Simulation summary

* MAX-phase CGeTi2, r2SCAN lattice parameters and atomic positions: HSE06 + Boltzmann transport with a constant relaxation time (remark: the same calculation in r2SCAN missed its lab check on Hall coefficients for a constant mean free path; a component's sign depends on the scattering that is assumed) low-field Hall coefficient R0 for H ∥ a at T = 295 K -3.42 ×10⁻¹⁰ m³/C, weak-field ordinary Hall constant at 295 K for a c-axis field (positive if hole-like) -0.939 ×10⁻¹⁰ m³/C, directionally averaged low-field Hall coefficient R0 at T = 295 K -2.60 ×10⁻¹⁰ m³/C
* TiAs2-type hafnium diantimonide, relaxed using the r2SCAN functional, c the shortest axis and b the longest: HSE06 + Boltzmann transport with a constant mean free path (remark: the same calculation in r2SCAN missed its lab check; the mean Hall coefficient's sign depends on the scattering that is assumed; so anisotropic that a polycrystal's value can lie far from the mean) low-field Hall coefficient R0 for H ∥ a at T = 295 K 46.9 ×10⁻¹⁰ m³/C, ordinary RH (B ∥ b, B → 0, 295 K) 51.5 ×10⁻¹⁰ m³/C, weak-field ordinary Hall constant at 295 K for a c-axis field (positive if hole-like) 11.7 ×10⁻¹⁰ m³/C, directionally averaged low-field Hall coefficient R0 at T = 295 K 36.7 ×10⁻¹⁰ m³/C
* Ni3Ti-type Pd3Ti, r2SCAN lattice parameters and atomic positions: r²SCAN + spin-orbit coupling + Boltzmann transport with a constant relaxation time (remark: the same calculation in r2SCAN missed its lab check on Hall coefficients for a constant mean free path) low-field Hall coefficient R0 for H ∥ a at T = 295 K 25.1 ×10⁻¹⁰ m³/C, weak-field ordinary Hall constant at 295 K for a c-axis field (positive if hole-like) 40.7 ×10⁻¹⁰ m³/C, directionally averaged low-field Hall coefficient R0 at T = 295 K 30.3 ×10⁻¹⁰ m³/C
* Y2Pt (Pnma), r2SCAN structure, axes b < a < c: r²SCAN + spin-orbit coupling + Boltzmann transport with a constant mean free path (remark: the same calculation in r2SCAN missed its lab check; so anisotropic that a polycrystal's value can lie far from the mean) low-field Hall coefficient R0 for H ∥ a at T = 295 K -0.417 ×10⁻¹⁰ m³/C, ordinary RH (B ∥ b, B → 0, 295 K) -1.42 ×10⁻¹⁰ m³/C, weak-field ordinary Hall constant at 295 K for a c-axis field (positive if hole-like) 4.05 ×10⁻¹⁰ m³/C, directionally averaged low-field Hall coefficient R0 at T = 295 K 0.737 ×10⁻¹⁰ m³/C
* Ti2CS (P63/mmc), r2SCAN structure: r²SCAN + Boltzmann transport with a constant relaxation time (remark: this method missed its lab check on Hall coefficients for a constant mean free path) low-field Hall coefficient R0 for H ∥ a at T = 295 K -18.7 ×10⁻¹⁰ m³/C, weak-field ordinary Hall constant at 295 K for a c-axis field (positive if hole-like) -11.0 ×10⁻¹⁰ m³/C, directionally averaged low-field Hall coefficient R0 at T = 295 K -16.1 ×10⁻¹⁰ m³/C
* orthorhombic CuMg2 (Fddd), structure optimized with r2SCAN, axes chosen so that c > b > a: PBEsol + Boltzmann transport with a constant mean free path (remark: the same calculation in r2SCAN missed its lab check) low-field Hall coefficient R0 for H ∥ a at T = 295 K 1.22 ×10⁻¹⁰ m³/C, ordinary RH (B ∥ b, B → 0, 295 K) 0.640 ×10⁻¹⁰ m³/C, weak-field ordinary Hall constant at 295 K for a c-axis field (positive if hole-like) -3.27 ×10⁻¹⁰ m³/C, directionally averaged low-field Hall coefficient R0 at T = 295 K -0.471 ×10⁻¹⁰ m³/C
* orthorhombic LuPt2Si (Pnma), r2SCAN-optimized geometry, lattice parameters a > b > c: r²SCAN + Boltzmann transport with a constant relaxation time (remark: this method missed its lab check on Hall coefficients for a constant mean free path) low-field Hall coefficient R0 for H ∥ a at T = 295 K -3.74 ×10⁻¹⁰ m³/C, ordinary RH (B ∥ b, B → 0, 295 K) -3.35 ×10⁻¹⁰ m³/C, weak-field ordinary Hall constant at 295 K for a c-axis field (positive if hole-like) -1.88 ×10⁻¹⁰ m³/C, directionally averaged low-field Hall coefficient R0 at T = 295 K -2.99 ×10⁻¹⁰ m³/C
* orthorhombic Ge4Ni4Sc3 (Immm), structure optimized with r2SCAN, axes chosen so that c > b > a: r²SCAN + spin-orbit coupling + Boltzmann transport with a constant relaxation time (remark: the same calculation in r2SCAN missed its lab check on Hall coefficients for a constant mean free path) low-field Hall coefficient R0 for H ∥ a at T = 295 K 3.26 ×10⁻¹⁰ m³/C, ordinary RH (B ∥ b, B → 0, 295 K) 2.47 ×10⁻¹⁰ m³/C, weak-field ordinary Hall constant at 295 K for a c-axis field (positive if hole-like) 1.52 ×10⁻¹⁰ m³/C, directionally averaged low-field Hall coefficient R0 at T = 295 K 2.41 ×10⁻¹⁰ m³/C
* full-Heusler PbPd2Y, r2SCAN lattice parameters and atomic positions: HSE06 + Boltzmann transport with a constant mean free path (remark: the same calculation in r2SCAN missed its lab check; the lattice has imaginary phonons at 295 K in one or more functionals) ordinary low-field Hall coefficient RH at 295 K (negative for electrons) 2.89 ×10⁻¹⁰ m³/C
* orthorhombic NiSi3Y (Cmmm), r2SCAN-relaxed structure, a < c < b: r²SCAN + spin-orbit coupling + Boltzmann transport with a constant mean free path (remark: the same calculation in r2SCAN missed its lab check; a component's sign depends on the scattering that is assumed; so anisotropic that a polycrystal's value can lie far from the mean) low-field Hall coefficient R0 for H ∥ a at T = 295 K -0.719 ×10⁻¹⁰ m³/C, ordinary RH (B ∥ b, B → 0, 295 K) 4.91 ×10⁻¹⁰ m³/C, weak-field ordinary Hall constant at 295 K for a c-axis field (positive if hole-like) -4.14 ×10⁻¹⁰ m³/C, directionally averaged low-field Hall coefficient R0 at T = 295 K 0.017 ×10⁻¹⁰ m³/C
* Sr (Im-3m): RPBE + Boltzmann transport with electron-phonon scattering (remark: the same calculation in r2SCAN missed its lab check on Hall coefficients for a constant mean free path) ordinary low-field Hall coefficient RH at 295 K (negative for electrons) 28.6 ×10⁻¹⁰ m³/C, lattice-scattering-limited Hall mobility at 295 K 110 cm² V⁻¹ s⁻¹
* hexagonal As7K2Ni12 (P-6), r2SCAN lattice parameters and atomic positions: r²SCAN + spin-orbit coupling + Boltzmann transport with a constant mean free path (remark: the same calculation in r2SCAN missed its lab check; the mean Hall coefficient's sign depends on the scattering that is assumed; so anisotropic that a polycrystal's value can lie far from the mean) low-field Hall coefficient R0 for H ∥ a at T = 295 K -2.83 ×10⁻¹⁰ m³/C, weak-field ordinary Hall constant at 295 K for a c-axis field (positive if hole-like) 1.30 ×10⁻¹⁰ m³/C, directionally averaged low-field Hall coefficient R0 at T = 295 K -1.45 ×10⁻¹⁰ m³/C
* ScNi4Sn (F-43m), r2SCAN structure: r²SCAN + spin-orbit coupling + Boltzmann transport with a constant relaxation time (remark: the same calculation in r2SCAN missed its lab check on Hall coefficients for a constant mean free path) ordinary low-field Hall coefficient RH at 295 K (negative for electrons) 2.32 ×10⁻¹⁰ m³/C
* B19 Mg0.5Cd0.5, r2SCAN-relaxed structure, b < a < c: r²SCAN + spin-orbit coupling + Boltzmann transport with a constant mean free path (remark: the same calculation in r2SCAN missed its lab check) low-field Hall coefficient R0 for H ∥ a at T = 295 K 2.13 ×10⁻¹⁰ m³/C, ordinary RH (B ∥ b, B → 0, 295 K) 1.17 ×10⁻¹⁰ m³/C, weak-field ordinary Hall constant at 295 K for a c-axis field (positive if hole-like) 2.36 ×10⁻¹⁰ m³/C, directionally averaged low-field Hall coefficient R0 at T = 295 K 1.88 ×10⁻¹⁰ m³/C
* Heusler AlHfNi2 (Fm-3m), r2SCAN lattice parameters and atomic positions: HSE06 + Boltzmann transport with a constant relaxation time (remark: the same calculation in r2SCAN missed its lab check on Hall coefficients for a constant mean free path; the mean Hall coefficient's sign depends on the scattering that is assumed) ordinary low-field Hall coefficient RH at 295 K (negative for electrons) 0.226 ×10⁻¹⁰ m³/C
* hexagonal MgP4Rh6 (P-6m2), r2SCAN lattice parameters and atomic positions: HSE06 + Boltzmann transport with a constant mean free path (remark: the same calculation in r2SCAN missed its lab check; the mean Hall coefficient's sign depends on the scattering that is assumed) low-field Hall coefficient R0 for H ∥ a at T = 295 K -4.73 ×10⁻¹⁰ m³/C, weak-field ordinary Hall constant at 295 K for a c-axis field (positive if hole-like) 4.38 ×10⁻¹⁰ m³/C, directionally averaged low-field Hall coefficient R0 at T = 295 K -1.69 ×10⁻¹⁰ m³/C
* hexagonal GePd2, r2SCAN lattice parameters and atomic positions: LAK + Boltzmann transport with a constant relaxation time (remark: the same calculation in r2SCAN missed its lab check on Hall coefficients for a constant mean free path; the mean Hall coefficient's sign depends on the scattering that is assumed) low-field Hall coefficient R0 for H ∥ a at T = 295 K 1.98 ×10⁻¹⁰ m³/C, weak-field ordinary Hall constant at 295 K for a c-axis field (positive if hole-like) -4.84 ×10⁻¹⁰ m³/C, directionally averaged low-field Hall coefficient R0 at T = 295 K -0.291 ×10⁻¹⁰ m³/C
* Lu5Ir3 (P63/mcm), r2SCAN structure: LAK + Boltzmann transport with a constant relaxation time (remark: the same calculation in r2SCAN missed its lab check on Hall coefficients for a constant mean free path; the mean Hall coefficient's sign depends on the scattering that is assumed; may not be converged) low-field Hall coefficient R0 for H ∥ a at T = 295 K 1.19 ×10⁻¹⁰ m³/C, weak-field ordinary Hall constant at 295 K for a c-axis field (positive if hole-like) 1.71 ×10⁻¹⁰ m³/C, directionally averaged low-field Hall coefficient R0 at T = 295 K 1.36 ×10⁻¹⁰ m³/C
* tetragonal AgPPd5 (P4/mmm), r2SCAN lattice parameters and atomic positions: r²SCAN + spin-orbit coupling + Boltzmann transport with a constant relaxation time (remark: the same calculation in r2SCAN missed its lab check on Hall coefficients for a constant mean free path) low-field Hall coefficient R0 for H ∥ a at T = 295 K -1.73 ×10⁻¹⁰ m³/C, weak-field ordinary Hall constant at 295 K for a c-axis field (positive if hole-like) -1.71 ×10⁻¹⁰ m³/C, directionally averaged low-field Hall coefficient R0 at T = 295 K -1.72 ×10⁻¹⁰ m³/C
* cubic LaPd3S4 (Pm-3n), r2SCAN lattice parameters and atomic positions: PBEsol + Boltzmann transport with a constant mean free path (remark: the same calculation in r2SCAN missed its lab check; the mean Hall coefficient's sign depends on the scattering that is assumed) ordinary low-field Hall coefficient RH at 295 K (negative for electrons) 1.81 ×10⁻¹⁰ m³/C
* LiCo6Ge6 (P6/mmm), r2SCAN structure: LAK + Boltzmann transport with a constant mean free path (remark: the same calculation in r2SCAN missed its lab check; the mean Hall coefficient's sign depends on the scattering that is assumed; so anisotropic that a polycrystal's value can lie far from the mean) low-field Hall coefficient R0 for H ∥ a at T = 295 K 1.04 ×10⁻¹⁰ m³/C, weak-field ordinary Hall constant at 295 K for a c-axis field (positive if hole-like) -1.53 ×10⁻¹⁰ m³/C, directionally averaged low-field Hall coefficient R0 at T = 295 K 0.183 ×10⁻¹⁰ m³/C
* hexagonal BaPtSb (P-6m2): PBEsol + Boltzmann transport with electron-phonon scattering (remark: the same calculation in r2SCAN missed its lab check on Hall coefficients for a constant mean free path; without dispersion, so weakly bound layers or chains may lie too far apart; so anisotropic that a polycrystal's value can lie far from the mean) low-field Hall coefficient R0 for H ∥ a at T = 295 K 3.26 ×10⁻¹⁰ m³/C, weak-field ordinary Hall constant at 295 K for a c-axis field (positive if hole-like) 5.95 ×10⁻¹⁰ m³/C, directionally averaged low-field Hall coefficient R0 at T = 295 K 4.15 ×10⁻¹⁰ m³/C, 295 K Hall mobility calculated from directional means (phonon scattering only) 7.6 cm² V⁻¹ s⁻¹
* hexagonal LuPPt (P-6m2), r2SCAN lattice parameters and atomic positions: HSE06 + Boltzmann transport with a constant relaxation time (remark: the same calculation in r2SCAN missed its lab check on Hall coefficients for a constant mean free path; the lattice has imaginary phonons at 295 K in one or more functionals; a component's sign depends on the scattering that is assumed) low-field Hall coefficient R0 for H ∥ a at T = 295 K 0.136 ×10⁻¹⁰ m³/C, weak-field ordinary Hall constant at 295 K for a c-axis field (positive if hole-like) 13.8 ×10⁻¹⁰ m³/C, directionally averaged low-field Hall coefficient R0 at T = 295 K 4.70 ×10⁻¹⁰ m³/C
* orthorhombic rhodium silicide (Pnma), r2SCAN-relaxed structure, b < a < c: PBEsol + Boltzmann transport with a constant relaxation time (remark: the same calculation in r2SCAN missed its lab check on Hall coefficients for a constant mean free path; the mean Hall coefficient's sign depends on the scattering that is assumed; so anisotropic that a polycrystal's value can lie far from the mean) low-field Hall coefficient R0 for H ∥ a at T = 295 K 3.38 ×10⁻¹⁰ m³/C, ordinary RH (B ∥ b, B → 0, 295 K) -1.68 ×10⁻¹⁰ m³/C, weak-field ordinary Hall constant at 295 K for a c-axis field (positive if hole-like) 4.00 ×10⁻¹⁰ m³/C, directionally averaged low-field Hall coefficient R0 at T = 295 K 1.90 ×10⁻¹⁰ m³/C